DFT results

D023 Pd3In (r2SCAN structure) was studied in r²SCAN + Boltzmann transport with a constant mean free path (remark: this method missed its lab check), where its apparent carrier concentration from the magnitude of the mean Hall coefficient at 295 K equals 0.633 ×10²² cm⁻³ and its Hall mobility at 295 K normalized to a 1 nm mean free path equals 3.17 cm²/Vs.
tetragonal hafnium(II) hydride (r2SCAN structure) was studied in r²SCAN + Boltzmann transport with a constant mean free path (remark: this method missed its lab check; the bands' parts of the mean Hall coefficient nearly cancel, so unequal scattering could change even its sign), where its apparent carrier concentration from the magnitude of the mean Hall coefficient at 295 K equals 1.60 ×10²² cm⁻³ and its Hall mobility at 295 K normalized to a 1 nm mean free path equals 2.09 cm²/Vs.
Mg2Pb [Pnma] (r2SCAN structure, axes b < a < c) was studied in r²SCAN + Boltzmann transport with a constant mean free path (remark: this method missed its lab check; the bands' parts of the mean Hall coefficient nearly cancel, so unequal scattering could change even its sign), where its apparent carrier concentration from the magnitude of the mean Hall coefficient at 295 K equals 1.54 ×10²² cm⁻³ and its Hall mobility at 295 K normalized to a 1 nm mean free path equals 1.39 cm²/Vs.
SrCu2Sb2 [#129] (r2SCAN structure) was studied in HSE06 + Boltzmann transport with a constant mean free path (remark: the same calculation in r2SCAN missed its lab check; so anisotropic that a polycrystal's value can lie far from the mean), where its apparent carrier concentration from the magnitude of the mean Hall coefficient at 295 K equals 1.14 ×10²² cm⁻³ and its Hall mobility at 295 K normalized to a 1 nm mean free path equals 2.81 cm²/Vs.